First-principles data

Crystal; Symmetry; Method; Remark; Result; measured
NaCuNiSnO4; P2/m; r2SCAN; -; "max. atomic moment 1.63 μB; saturation magnetic polarisation Js 0.00 T; energy of the lowest non-ferromagnetic order relative to the ferromagnetic state -6 meV per magnetic atom"; -
PrCr2Si2C; P4/mmm; r2SCAN; 4f moments left out; "max. atomic moment 1.50 μB; saturation magnetic polarisation Js 0.00 T; magnitude of the spin polarisation P at the Fermi energy 0.00 %; energy of the lowest non-ferromagnetic order relative to the ferromagnetic state -12 meV per magnetic atom"; -
intermetallic Ta2Cr; I4/mmm; r2SCAN+rVV10; -; "max. atomic moment 0.58 μB; saturation magnetic polarisation Js 0.10 T; magnitude of the spin polarisation P at the Fermi energy 36 %; energy of the lowest non-ferromagnetic order relative to the ferromagnetic state 8 meV per magnetic atom"; -
iron copper germanide (Fe2CuGe2); Pmma; r2SCAN; -; "max. atomic moment 2.37 μB; saturation magnetic polarisation Js 0.00 T; magnitude of the spin polarisation P at the Fermi energy 0.00 %; energy of the lowest non-ferromagnetic order relative to the ferromagnetic state -34 meV per magnetic atom"; -
barium iron arsenide (BaFe2As2); I4/mmm; r2SCAN; -; "max. atomic moment 2.91 μB; saturation magnetic polarisation Js 0.00 T; magnitude of the spin polarisation P at the Fermi energy 0.00 %; energy of the lowest non-ferromagnetic order relative to the ferromagnetic state -279 meV per magnetic atom"; ordered moment = 0.87 μB (for Fe)
intermetallic TiPtGa; P63/mmc; r2SCAN; -; "max. atomic moment 0.42 μB; saturation magnetic polarisation Js 0.00 T; magnitude of the spin polarisation P at the Fermi energy 0.00 %; energy of the lowest non-ferromagnetic order relative to the ferromagnetic state -11 meV per magnetic atom"; -
lanthanum aluminum germanide (La2Al2Ge); Cmcm; r2SCAN; the magnetic order is undecided; "max. atomic moment 0.19 μB; saturation magnetic polarisation Js 0.05 T; magnitude of the spin polarisation P at the Fermi energy 16 %; energy of the lowest non-ferromagnetic order relative to the ferromagnetic state 2 meV per magnetic atom"; -
Sc2CoSi2; C2/m; r2SCAN; the magnetic order is undecided; "max. atomic moment 0.70 μB; saturation magnetic polarisation Js 0.06 T; magnitude of the spin polarisation P at the Fermi energy 36 %; energy of the lowest non-ferromagnetic order relative to the ferromagnetic state -2 meV per magnetic atom"; -
TiSe; Pnma; r2SCAN; -; "max. atomic moment 0.29 μB; saturation magnetic polarisation Js 0.00 T; magnitude of the spin polarisation P at the Fermi energy 0.00 %; energy of the lowest non-ferromagnetic order relative to the ferromagnetic state -5 meV per magnetic atom"; -
Ti2V(PO4)3; R-3c; r2SCAN+U; the magnetic order is undecided; "max. atomic moment 2.33 μB; saturation magnetic polarisation Js 0.11 T; energy of the lowest non-ferromagnetic order relative to the ferromagnetic state -11 meV per magnetic atom"; -
lanthanum beryllium chromium sulfide (La3BeCrS7); P63; r2SCAN; -; "max. atomic moment 2.66 μB; saturation magnetic polarisation Js 0.00 T; energy of the lowest non-ferromagnetic order relative to the ferromagnetic state -60 meV per magnetic atom"; -
Han purple (BaCuSi2O6); I4/mmm; r2SCAN; -; "max. atomic moment 0.67 μB; saturation magnetic polarisation Js 0.00 T; energy of the lowest non-ferromagnetic order relative to the ferromagnetic state -7 meV per magnetic atom"; -